When rhombohedral Co2O6SbSc (No. 146) is calculated with PET-OMat-S (machine-learned potential) (remark: not the ground state), the softest optical mode frequency at q = 0 (negative if unstable) is 135.4 cm-1.
When tetragonal BrCl4Cs2ITh (No. 107) is calculated with HISS, the calculated band gap is 5.47 eV.